First-principles data

With DFT-LDA, we obtain for K2C4N4IBr (C2/m, #12) (remark: doubtful: it includes the strain energy of another functional's geometry) an alloy formation enthalpy from the C2/m parent compounds KC2N2I and KC2N2Br of 0.678 meV atom⁻¹.